Simulation summary

## initially bare β-Si3N4(10-10), then modified (added HF: 0.8 per nm²), recoil ejection of SiF from the surface, kick along the outward normal to the group SiF as a whole, which has 3 Si-N bonds to the surface and whose Si lies 1.58 Å below the highest atom, 1.32 nm² cell at 0 K, one trajectory after a recoil of 15.37 eV
r2SCAN molecular dynamics results
perpendicular kinetic energy E_⊥ of SiF at 6.87 fs: 12.83 eV
perpendicular kinetic energy E_⊥ of SiF at 14.23 fs: 8.11 eV
perpendicular kinetic energy E_⊥ of SiF at 24.31 fs: 4.52 eV
perpendicular kinetic energy E_⊥ of SiF at 37.81 fs: 3.03 eV
perpendicular kinetic energy E_⊥ of SiF at 52.81 fs: 2.00 eV
perpendicular kinetic energy E_⊥ of SiF at 72.31 fs: 1.29 eV